DFT results

GGA-PBE gives the Cs-Ag-Sn compound Cs3AgSn4 [Pmmn, orthorhombic] a density of 4.47 g/cc, an energy above the convex hull of competing phases of -44 meV atom⁻¹ and an energy of cohesion of 2.47 eV per atom.
Measurements on SrO (Fm-3m) find a cohesive energy of 5.2008 eV per atom (cubic, 0 K). diffusion Monte Carlo on cohesion (with LDA's fixed nodes) gives rock-salt SrO [Fm-3m, cubic] an atomisation energy per atom calculated with diffusion QMC of 5.18 eV per atom.
r2SCAN+U predicts that CsVOF3 [Pbam, orthorhombic] has a density of 4.13 g/cc and an energy above the convex hull of competing phases of -4 meV atom⁻¹.
an estimate of Eu²⁺'s light (r2SCAN+U ΔSCF and a learned potential's force constants, scaled to measurement) gives barium lutetium fluoride (BaLu2F8) [C2/m, monoclinic] a predicted 5d → 4f emission energy Eem of Eu²⁺ of 3.67 eV.
r²SCAN gives potassium copper osmium oxide (K2CuOsO6) [I4/mmm, tetragonal] an E_f of -1.27 eV per atom.
r²SCAN predicts that FeCrO2(OH)2 [P21/c] has a largest atom-resolved magnetic moment of 3.85 μB, a saturation magnetization of 0.00 T and a ferromagnetic stabilization energy relative to the lowest competing magnetic order of -142 meV per magnetic atom.
r2SCAN+rVV10 gives KMnSbF6 [C2/m] (remark: the magnetic order is undecided) a largest atom-resolved magnetic moment of 4.20 μB, a saturation magnetization of 0.36 T and a ferromagnetic stabilization energy relative to the lowest competing magnetic order of 0.0 meV per magnetic atom.
r2SCAN+rVV10 gives Mg7Si2Sb2 [Cmm2, orthorhombic] an E_f of -0.29 eV per atom.